Simulation summary

* bare, distorted (100) surface of cubic TaN, O atom (bonded to C and Si, and to Ta of the surface) of intact adsorbed SiMe3(OMe), at a coverage of 0.65/nm²: PBEsol ΔSCF on r2SCAN+rVV10 geometries (remark: not checked against measurements; the thin slab distorts; the surface is metastable, as it has a lower form; the slab is probably too thin, so it may be 0.4 eV off; at best metastable, as a reacted form is lower; the hole is probably overscreened in this small cell) core-level O 1s binding-energy shift (relative to O bonded to C and Si in gaseous SiMe3(OMe), after adding the adsorbate-free surface's work function) -0.13 eV
* amorphous Al2O3 on amorphous InGa3Zn2O8, O atom (bonded to 1 Ga at 1.84 Å and 2 Zn at 1.89 to 1.92 Å; 2.7 Å from the defect's centre; 1.4 Å into the amorphous InGa3Zn2O8 from the interface) at a Ga vacancy with added H (charge -2; 1.6 Å into the amorphous InGa3Zn2O8 from the interface) in a stack: HSE06 ΔSCF (remark: atoms' shifts narrowly missed their lab check; one small model of the interface; includes a wider rearrangement of the stack; atoms move off their sites) O 1s CLS vs. mean BE inside defect-free a-InGa3Zn2O8 -1.47 eV
* a-HfO2 on a-InGaZnO4, O atom (bonded to 2 Ga at 1.91 to 2.02 Å and 2 In at 2.17 to 2.48 Å; 4.4 Å from the defect's centre; 4.4 Å into the amorphous InGaZnO4 from the interface) at an O vacancy (charge +2; 0.9 Å into the amorphous InGaZnO4 from the interface) in a stack: r2SCAN ΔSCF on HSE06 geometries (remark: atoms' shifts narrowly missed their lab check; one small model of the interface; includes a wider rearrangement of the stack) O 1s CLS vs. mean BE inside defect-free a-InGaZnO4 0.89 eV
* a-HfO2 on a-In3GaZn2O8, O atom (bonded to 1 H at 1.00 Å, 2 Hf at 2.12 to 2.56 Å and 1 Zn at 2.17 Å; bonded to the added H; 1.0 Å into the amorphous HfO2 from the interface) at Al on In's site with added H (charge +1; 0.6 Å into the amorphous In3GaZn2O8 from the interface) in a stack: r2SCAN ΔSCF on HSE06 geometries (remark: atoms' shifts narrowly missed their lab check; one small model of the interface) O 1s CLS vs. mean BE inside defect-free a-HfO2 1.20 eV
* amorphous In-Ga oxide (In:Ga = 1:1), O atom (neighbours Ga at 1.84 Å (which has 4 O), Ga at 1.85 Å (4 O), In at 2.20 Å (6 O)), defect-free, quenched sample 6: r2SCAN ΔSCF (remark: not checked against measurements; a learned potential made the glass) O 1s core-level shift (CLS) from the mean O binding energy in the pristine film -0.26 eV
* amorphous HfO2 on amorphous In2O3, O atom (bonded to 1 H at 1.02 Å and 3 In at 2.17 to 2.26 Å; bonded to the added H; 3.4 Å into the amorphous In2O3 from the interface) at an O vacancy with added 2 H (charge +4; 5.2 Å into the amorphous In2O3 from the interface) in a stack: r2SCAN ΔSCF on HSE06 geometries (remark: atoms' shifts narrowly missed their lab check; one small model of the interface; includes a wider rearrangement of the stack; an unsure alignment; the passivant doesn't stay bonded at the defect) O 1s CLS vs. mean BE inside defect-free a-In2O3 1.36 eV
* a-Al2O3 on a-SiO2, O atom (bonded to 2 Si at 1.61 to 1.62 Å with an angle of 124°; 5.2 Å from the defect's centre; 2.7 Å into the amorphous SiO2 from the interface) at an O vacancy (charge 0; 0.5 Å into the amorphous Al2O3 from the interface) in a stack: HSE06 ΔSCF (remark: atoms' shifts narrowly missed their lab check; one small model of the interface; includes this model's interface dipole) O 1s CLS vs. mean BE inside defect-free a-Al2O3 0.53 eV
* Mo(110)/m-HfO2(010)/Mo(110) MIM stack, added O atom (bonded to 2 Hf at 2.10 to 2.29 Å and 3 Mo at 2.19 to 2.27 Å; 1.5 Å outside the electrode's outer plane) at interstitial O (1.5 Å outside the electrode's outer plane) in a stack: LAK ΔSCF on r2SCAN geometries (remark: atoms' shifts narrowly missed their lab check; one small model of the interface; the shift's zero is unsure by a few tenths of an eV) O 1s core-level shift relative to the mean binding energy 3 to 5.5 Å from the metal in defect-free monoclinic HfO2(010) 0.16 eV
* amorphous Al2O3 surface with OH at an areal density of 7.2 nm⁻², O atom (bonded to C and Si, and to Al of the surface) of intact adsorbed SiPh(OMe)3, at a coverage of 0.45/nm²: HSE06 ΔSCF on r2SCAN+rVV10 geometries (remark: not checked against measurements; one small patch, and a learned potential made the glass; the surface is metastable, as it has a lower form) core-level O 1s binding-energy shift (relative to O bonded to C and Si in gaseous SiPh(OMe)3, 1.42 and 1.63 Å from its heavy neighbours) 1.01 eV
* rocksalt magnesium oxide, complex of substitutional Sc on the Mg site and the H interstitial, charge 0, atom: O with 5 Mg at 2.10 to 2.14 Å and 1 Sc at 2.19 Å, 2.2 Å from the defect: r2SCAN ΔSCF (remark: such values missed their lab check) O 1s core-level binding energy shift from the defect-free crystal 0.07 eV, initial-state O 1s binding-energy shift with respect to the pristine crystal 0.27 eV, screening contribution to the O 1s binding-energy shift with respect to the pristine crystal -0.20 eV
* cubic Sc2O3 in Ia-3, Zr on Sc's site next to a vacancy of Sc, charge -2, on the Sc site with 6 O at 2.12 Å and the Sc site with 6 O at 2.08 to 2.16 Å, atom: O with 2 Sc at 2.02 to 2.03 Å and 1 Zr at 2.06 Å, 2.1 Å from the defect: PBEsol ΔSCF on r2SCAN geometries (remark: such values missed their lab check) O 1s core-level binding energy shift from the defect-free crystal -0.72 eV
* hydroxylated rutile SnO2(110) with 4.7 terminal and 4.7 bridging OH per nm², O atom (in CHO2; bonded to C, and to Sn of the surface) of the adsorbed product of the step OH* + HCOOH → O2CH* + H2O, at a coverage of 0.78/nm²: HSE06 ΔSCF on r2SCAN+rVV10 geometries (remark: not checked against measurements; the product may have lower forms) EB(O 1s) − EB(O 1s, O bonded to C in HCOOH gas) -1.46 eV